Simulation summary

aqueous oxidation of the Si-Si bond of SiH2(OH)-Si(SiH3)(GeH3)2 (a cluster model of SiGe) by peracetic acid, explicit solvation by 3 extra waters, 1 molar etchant, oxidation in more than one elementary step / PBE0-D3(BJ)/SMD//B3LYP-D4 (remark: this method missed its lab check; the change with temperature is unreliable) / lg(k/s⁻¹) per bond from Eyring theory at 80 °C and c(etchant) = 1 mol/L: -0.6
hydrolytic Si–N scission by the acid H3O⁺(aq) in a Si(NHSiH3)3-NH2 cluster representing silicon nitride, explicit solvation by 3 further H2O, 1 mol dm⁻³ etchant, by an associative mechanism / PBE0-D3(BJ)/SMD//B3LYP-D4 (remark: this method missed its lab check; the change with temperature is unreliable; ωB97M-V's Si-N barriers are far below those from measured etch rates) / lg(k/s⁻¹) per bond from Eyring theory at 80 °C and c(etchant) = 1 mol/L: 7.0 / lg(k/s⁻¹) per bond from Eyring theory at 160 °C and c(etchant) = 1 mol/L: 7.2
aqueous Si(OH)3-CH2SiH3 + H3O⁺ acid hydrolysis reaction (Si–C cleavage, cluster model of SiC or SiCO), adduct-free direct pathway, 1 M etchant, 4 added explicit waters / r2SCAN-D4/SMD//B3LYP-D4 (remark: this method missed its lab check; the change with temperature is unreliable; probably too high, as the hydronium must stay beside the bond) / lg(k/s⁻¹) per bond from Eyring theory at 80 °C and c(etchant) = 1 mol/L: -9.9 / lg(k/s⁻¹) per bond from Eyring theory at 160 °C and c(etchant) = 1 mol/L: -7.6
acidic hydrolysis of Ge(OH)3-OSiH3 (model cluster for the oxide of SiGe) at its Ge–O bond using H3O⁺ in aqueous medium, explicit solvation by 3 further H2O, 1 mol dm⁻³ etchant, by an associative mechanism / ωB97M-V/C-PCM//B3LYP-D4 (remark: this method missed its lab check; the change with temperature is unreliable; probably too high, as the hydronium must stay beside the bond) / lg(k/s⁻¹) per bond from Eyring theory at 80 °C and c(etchant) = 1 mol/L: 2.2 / lg(k/s⁻¹) per bond from Eyring theory at 160 °C and c(etchant) = 1 mol/L: 2.2
the aqueous cleavage of the Si-N bond of SiF3-NHSiH3 (a cluster model of silicon nitride) by HF2⁻, no further explicit waters, etchant at 1 mol/L, associative path / ωB97M-V/C-PCM//B3LYP-D4 (remark: this method missed its lab check; the change with temperature is unreliable; with so few waters the separated reactants lie too high, so the etchant seems too reactive; ωB97M-V's Si-N barriers are far below those from measured etch rates) / lg(k/s⁻¹) per bond from Eyring theory at 80 °C and c(etchant) = 1 mol/L: 6.4
HF2⁻-induced Si–Si cleavage of SiH2(OH)-Si(SiH3)3 in water (cluster model for Si), explicit solvation by 3 further H2O, 1 mol dm⁻³ etchant, by an associative mechanism / LC-ωPBE-D3(BJ)/SMD//B3LYP-D4 (remark: this method missed its lab check; the change with temperature is unreliable) / lg(k/s⁻¹) per bond from Eyring theory at 80 °C and c(etchant) = 1 mol/L: 3.4
the aqueous cleavage of the Ge-H bond of GeH(GeH3)2-H (a cluster model of germanium) by OH⁻, 2 further explicit waters, etchant at 1 mol/L, associative path / ωB97M-V/C-PCM//B3LYP-D4 (remark: this method missed its lab check; the change with temperature is unreliable; rough, as its top isn't a saddle; ωB97M-V's barriers for Ge and SiGe are far above those from measured etch rates) / lg(k/s⁻¹) per bond from Eyring theory at 80 °C and c(etchant) = 1 mol/L: -4.9
Si–O bond cleavage in Si(OH)3-OPO(OH)2 (a cluster model of phosphosilicate glass) by HF in aqueous solution, explicit solvation by 3 further H2O, 1 mol dm⁻³ etchant, by an associative mechanism / ωB97M-V/C-PCM//B3LYP-D4 (remark: this method missed its lab check; the change with temperature is unreliable) / lg(k/s⁻¹) per bond from Eyring theory at 80 °C and c(etchant) = 1 mol/L: 6.2